{"formula": "HoRhZn", "sg": "Pnma", "xc": "r2SCAN", "mean Bader charge (Ho) [e]": 1.53, "mean Bader charge (Rh) [e]": -1.46, "mean Bader charge (Zn) [e]": -0.08}
{"formula": "Ta₃V₂Mo", "sg": "Cmmm, orthorhombic", "xc": "r2SCAN", "electrons per atom (filled shells, Ta 5d)": 4.0, "band centre from the Fermi level (filled shells, Ta 5d) [eV]": -2.01, "electrons per atom (filled shells, V 3d)": 3.9, "band centre from the Fermi level (filled shells, V 3d) [eV]": -1.46, "electrons per atom (filled shells, Mo 4d)": 5.4, "band centre from the Fermi level (filled shells, Mo 4d) [eV]": -2.09}